Computed values

1. Y₂Pt₄SnSi₃ (space group No. 115): r2SCAN avg. Im ε_inter for λ from 800 to 2500 nm 18
2. Ti₂Rh₂Cu₂InAl (space group No. 115): r2SCAN σ_abs/V for a small spherical nanoparticle in water at λ = 400–700 nm 13 μm²/μm³, σ_abs/V for a small spherical nanoparticle in water at λ = 700–1350 nm 4.1 μm²/μm³
3. Li₄Ti₃S₈ (space group No. 166): r2SCAN electric field gradient V_zz at Ti 2.31 ×10²¹ V/m², (V_xx − V_yy)/V_zz at the Ti site 0.26, abs(C_Q) for Ti 13.8 MHz, highest ν_NQR(Ti) 2.93 MHz
4. KRhPu₂S₄ (space group No. 63): r2SCAN N(E_F) with SOC 0.90 per eV per atom
5. BiAu5S4 (space group P-1): r2SCAN shortest Au–S bond length 2.31 Å, shortest Bi–S bond length 2.86 Å
6. Zr3N4 (space group R-3m): r2SCAN 4d orbital population per Zr atom (occupied states) 2.0, Zr 4d-band center vs. VBM (occupied states) -3.87 eV, 2p orbital population per N atom (occupied states) 4.1, N 2p-band center vs. VBM (occupied states) -3.23 eV
7. RbK2OI (space group P4/mmm): r²SCAN+rVV10 5p orbital population per I atom (occupied states) 5.7, I 5p-band center vs. VBM (occupied states) -4.07 eV
8. Cs₂LiScBi₂ (space group No. 72): r²SCAN+rVV10 ΔE(VB1–VB2) 0.61 eV
9. TlFe₂Br₈ (space group No. 12): r²SCAN+U+rVV10 band gap pressure coefficient -19.2 meV/GPa, calculated V(dE_g/dV) 0.20 eV, calculated rate of change of the minimum vertical gap with the natural logarithm of volume 0.15 eV, logarithmic volume derivative of the magnetic moment 0.07, bulk modulus (K) 10.2 GPa
10. Y2Ru5SiB2 (space group P4/mbm): r2SCAN plasma frequency 3.56 eV, rms electron group velocity at E_F 3.06 ×10⁵ m/s, interconnect figure of merit ρλ 13.9 ×10⁻¹⁶ Ω m², min. plasma freq. 2.85 eV, maximum plasma energy ħω_p 4.68 eV, best-axis ρλ 9.59 ×10⁻¹⁶ Ω m²
11. Co₃Cu (space group No. 166): r2SCAN worst-axis ρ_0λ 9.51 ×10⁻¹⁶ Ω m², spin polarization P of the electric current 57 %
12. Na2ZnS2 (space group Ibam): r2SCAN rigidity modulus 15.8 GPa, elastic modulus 41.4 GPa, Poisson ratio (ν) 0.31, density ρ 2.80 g/cm^3, bulk modulus (K) 35.2 GPa, elastic anisotropy index Aᵁ 0.23
13. KMnAuS₂ (space group No. 67): r²SCAN+rVV10 calculated electronic band gap 1.65 eV
14. Cs2S2O8 (space group P21/c): r2SCAN stiffness matrix element C11 30.2 GPa, stiffness matrix element C12 14.3 GPa, stiffness matrix element C13 16.0 GPa, stiffness matrix element C22 18.8 GPa, stiffness matrix element C23 10.6 GPa, stiffness matrix element C33 36.1 GPa
15. RbLiOsCl₆ (space group No. 149): r²SCAN+rVV10 distance to the convex hull 61 meV per atom, atomization energy per atom 3.46 eV/atom, density ρ 3.30 g/cm^3, SOC-corrected formation energy -1.366 eV/atom
16. TlH₈Te₂ (space group No. 12): r²SCAN+rVV10 E_form 0.04 eV/atom
17. double perovskite Sm₂MgIrO₆: r2SCAN Néel temperature excluding 4f moments 18 K, magnetic ordering temperature in the mean-field approximation with 4f moments omitted 24 K, θ_CW without 4f moments 8.2 K, bandwidth of the spin-wave dispersion 21 meV, maximum spin-wave velocity 5.0 km s⁻¹, lowest magnon propagation speed 2.1 km s⁻¹
18. Tl₃NpF₈ (space group No. 221): r2SCAN Np-site μ_spin magnitude (incl. SOC) 1.72 μB
19. SnBiAs (space group No. 12): r²SCAN+rVV10 plasma frequency 4.50 eV, rms electron group velocity at E_F 6.92 ×10⁵ m/s, interconnect figure of merit ρλ 17.5 ×10⁻¹⁶ Ω m², min. plasma freq. 3.97 eV, maximum plasma energy ħω_p 5.05 eV, best-axis ρλ 14.2 ×10⁻¹⁶ Ω m²
20. BaCu(SeO₃)₂ (space group No. 31): r²SCAN+U 5p orbital population per Ba atom (occupied states) 6.0, Ba 5p-band center vs. VBM (occupied states) -10.64 eV, 3d orbital population per Cu atom (occupied states) 9.2, Cu 3d-band center vs. VBM (occupied states) -3.36 eV, 4p orbital population per Se atom (occupied states) 2.2, Se 4p-band center vs. VBM (occupied states) -4.93 eV
21. HgInAlTe4 (space group I-4): r²SCAN+rVV10 5s orbital population per Te atom (occupied states) 1.8, Te 5s-band center vs. VBM (occupied states) -10.80 eV, 5p orbital population per Te atom (occupied states) 4.5, Te 5p-band center vs. VBM (occupied states) -2.19 eV
22. CaCo(CO₃)₂ (space group No. 148): r²SCAN+U K_0 105 GPa
23. LiZrPt (space group Cmcm): r2SCAN abs(C_Q) for Zr 18.4 MHz, highest ν_NQR(Zr) 5.04 MHz
24. CsNdS₂ (space group No. 194): r²SCAN+rVV10 abs(C_Q) for S 0.027 MHz, highest ν_NQR(S) 0.014 MHz